With r2SCAN ΔSCF, we obtain for Cd-site Na next to a Te monovacancy in CdTe (charge +1, atom: Na with 3 Te at 2.95 Å, part of the defect) (remark: such values missed their lab check, which had only other elements) a Na 1s XPS chemical shift vs. Na on the Cd site (q = -1) of 1.50 eV, an initial-state contribution to the Na 1s core-level shift relative to substitutional Na on the Cd site in charge state -1 of 1.35 eV and a core-hole screening contribution to the Na 1s binding-energy shift with respect to substitutional Na_Cd with charge -1 of 0.15 eV.